{"formula": "trigonal GeBiTe3", "sg": "P-31m", "case": "atomically thin sheet, layer count 4", "xc": "HSE06+D3(BJ)", "calculated lowest direct bandgap [eV]": 1.054, "reciprocal of the direction-averaged inverse hole effective mass [m0]": 0.797}
{"formula": "Ga4Se3S", "sg": "Pmc21", "case": "neutral Ga vacancy (site 2 of 4), 32-atom cell", "xc": "r2SCAN+rVV10", "remark": "doubtful: the moment doesn't fit the electron count, so bands are partly filled on this k-mesh", "calculated largest Eg near the Fermi energy [eV]": 1.095, "calculated highest occupied to lowest unoccupied eigenvalue gap [eV]": 0.000}
{"formula": "monoclinic Au5Pd7", "sg": "C2/m", "xc": "MACE-MPA-0 (machine-learned potential)", "heat of formation [eV atom⁻¹]": 0.0}
{"formula": "tetragonal RhMnZr2(110) surface", "sg": "P4/mmm", "case": "t_film = 9.0 Å", "xc": "HISS", "remark": "doubtful: it includes the strain energy of another functional's geometry", "surface energy [J/m²]": 1.2}